Calculated properties

LAK on r²SCAN geometries run on amorphous In-Ga-Zn oxide (In:Ga:Zn = 10:1:1), O atom (bonded to 4 In; to 3 In without the defect; 3.98 Å from the defect) at an O vacancy holding one H (charge -1; as H on metal; the missing O was bonded to 3 In and 1 Zn; nearest metals In at 1.7 Å, In at 2.0 Å, In at 2.3 Å, In at 3.5 Å and In at 3.9 Å) (remark: such values missed their lab check; a learned potential made the glass; it may ionize in a larger cell; metals trap two of the electrons, and in HSE06 such forms are almost never as stable as charge +1) finished: quadrupole coupling C_Q of ¹⁷O = 2.15 MHz
r²SCAN run on amorphous mixed oxide of indium, gallium and zinc in the atomic proportions 2:2:1, O atom (bonded to 3 In and 1 Ga at 1.89 to 2.46 Å), defect-free, melt-quenched sample 4 (remark: such values missed their lab check; a learned potential made the glass) finished: quadrupole coupling C_Q of ¹⁷O = 3.20 MHz, field-gradient asymmetry η = 0.51
r²SCAN run on amorphous InGaZnO4 of low density (5.24 g/cm³), O atom (of a hydroxyl; neighbours Ga at 2.02 Å (which has 5 O), In at 2.06 Å (5 O); H at 0.981 Å; 0.98 Å from the defect) at interstitial H (charge +1; as a hydroxyl; nearest metals Ga at 2.5 Å, Ga at 2.6 Å, Zn at 2.6 Å, In at 2.7 Å and Ga at 2.9 Å) (remark: such values missed their lab check; a learned potential made the glass; the sign means little, as η is near 1) finished: quadrupole coupling C_Q of ¹⁷O = -5.30 MHz, field-gradient asymmetry η = 0.92
HSE06 on r²SCAN geometries run on amorphous In-Zn oxide (In:Zn = 1:3), O atom (bonded to 1 In and 3 Zn; to 1 In and 4 Zn without the defect; 3.76 Å from the defect) at interstitial H (charge -1; as a hydroxyl; nearest metals Zn at 2.3 Å, Zn at 2.4 Å, In at 2.7 Å, Zn at 2.7 Å and Zn at 2.8 Å) (remark: such values missed their lab check; a learned potential made the glass; it may ionize in a larger cell; metals trap two of the electrons, and in HSE06 such forms are almost never as stable as charge +1; the sign means little, as η is near 1) finished: quadrupole coupling C_Q of ¹⁷O = -3.18 MHz
LAK on r²SCAN geometries run on amorphous oxide of In and Zn in the atomic ratio 1:1, O atom (bonded to 1 In and 3 Zn; 3.05 Å from the defect) at an O vacancy holding one H (charge +1; as H on metal; the missing O was bonded to 1 In and 3 Zn; nearest metals Zn at 1.7 Å, In at 2.2 Å, Zn at 2.4 Å, Zn at 2.5 Å and In at 3.3 Å) (remark: such values missed their lab check; a learned potential made the glass) finished: quadrupole coupling C_Q of ¹⁷O = -2.33 MHz
LAK on r²SCAN geometries run on amorphous In-Ga-Zn oxide (In:Ga:Zn = 4:2:3), O atom (bonded to 2 In and 2 Ga; to 2 In and 1 Ga without the defect; 3.70 Å from the defect) at an O vacancy (charge +2; the missing O was bonded to 1 In, 1 Ga and 1 Zn; nearest metals Zn at 2.0 Å, Ga at 2.5 Å, In at 2.5 Å, Zn at 3.2 Å and Ga at 3.6 Å) (remark: such values missed their lab check; a learned potential made the glass) finished: quadrupole coupling C_Q of ¹⁷O = 2.33 MHz
HSE06 on r²SCAN geometries run on amorphous oxide of In and Ga in the atomic ratio 1:1, O atom (bonded to 3 In and 1 Ga; 3.14 Å from the defect) at an O vacancy (charge +2; the missing O was bonded to 2 In and 1 Ga; nearest metals In at 2.2 Å, In at 2.2 Å, Ga at 2.3 Å, Ga at 3.5 Å and Ga at 3.5 Å) (remark: such values missed their lab check; a learned potential made the glass) finished: quadrupole coupling C_Q of ¹⁷O = 3.27 MHz
HSE06 on r²SCAN geometries run on amorphous oxide of Ga and Zn in the atomic ratio 1:1, O atom (bonded to 1 Ga and 2 Zn; 3.74 Å from the defect) at interstitial H (charge -1; as a hydroxyl; nearest metals Ga at 2.4 Å, Zn at 2.4 Å, Ga at 2.7 Å, Ga at 2.8 Å and Ga at 2.8 Å) (remark: such values missed their lab check; a learned potential made the glass; metals trap two of the electrons, and in HSE06 such forms are almost never as stable as charge +1; includes a lasting rearrangement of the glass) finished: quadrupole coupling C_Q of ¹⁷O = 5.09 MHz